Calculated properties

V3WCN2 in Imm2, #44 by r2SCAN → mass per unit volume 8.968 g/cm^3, mean nearest-neighbour distance 2.034 Å, a-axis lattice constant 4.101 Å, lattice parameter b 4.144 Å, c 8.209 Å, mean radius of the first coordination shell around the vanadium site 2.053 Å
Sr2Ca3Ni2 in C2/m, #12 by r2SCAN → mass per unit volume 3.090 g/cm^3, mean nearest-neighbour distance 2.954 Å, a-axis lattice constant 12.93 Å, lattice parameter b 4.061 Å, c 9.344 Å, angle between the a and c axes of the conventional cell 115.2 °